Computed values

| compound | symmetry | theory | result | expt. |
|---|---|---|---|---|
| ferrous aluminate | I4_1/amd, tetragonal | r²SCAN+U | mass density 4.26 g/cc; decomposition energy ΔE_d (compound minus competing phases) -8 meV atom⁻¹ | FeAl2O4 (spinel, Fd-3m): density 4.21 g/cm³ |
| Cu3TeSe3Cl | R3m, rhombohedral | r²SCAN+rVV10 | net spin moment 0.00 μ_B/atom | - |